Simulation summary

Compound	System	Method	Remark	Imaginary wavenumber of the transition state (lower limit) [cm-1]
bare β-Si3N4(0001)	reaction SiH3* → SiH2* + H* (further dissociation; following SiH3(NiPr2) → SiH3* + NiPr2*; the grafted Si is bonded to one N of the surface), simulation cell of area 1.50 nm²	r²SCAN+rVV10	so low a frequency is only rough	146
α-cristobalite SiO$_2$(101) surface with 4.9 single silanol groups/nm²	reaction O-Al(iBu)2* + NH3 → O-Al(iBu)(NH2)* + isobutane (co-reactant's ligand exchange; following O-H* + Al(iBu)3 → O-Al(iBu)2* + isobutane; the grafted Al is bonded to one O and one OH of the surface), simulation cell of area 1.63 nm²	r²SCAN+rVV10	-	946